Simulation summary

Within r2SCAN, an O atom (bonded to 2 In and 1 Ga; 3.02 Å from the defect) at an O vacancy (charge 0; the missing O was bonded to 3 In; nearest metals In at 1.4 Å, In at 2.1 Å, In at 2.2 Å, Ga at 3.1 Å and Zn at 3.3 Å) in amorphous In-Ga-Zn oxide (In:Ga:Zn = 2:3:1) (remark: not checked against measurements; a learned potential made the glass; with the core hole its sign may differ) is found to have an O 1s binding energy shift in the initial-state approximation, relative to the O mean in the pristine film of 0.22 eV and an initial-state ΔBE(O 1s) vs. the same atom without the defect of 0.21 eV.